Calculated properties

With r²SCAN, we obtain for Zr7C4N2S2 [P-3m1, No. 164] a total magnetic moment per atom of 0.0 μB/atom.
With r2SCAN+rVV10, we obtain for EuW18S35 [P3m1, No. 156] a formation energy of -0.9 eV per atom.
With r²SCAN, we obtain for the (111) surface of Zn9B2N8 [P213] (remark: may be polar) an E_surf of 1.0 J m⁻².
With r²SCAN, we obtain for NiGaSi [P4/nmm, No. 129] an average volume per atom of 14 Å³/atom.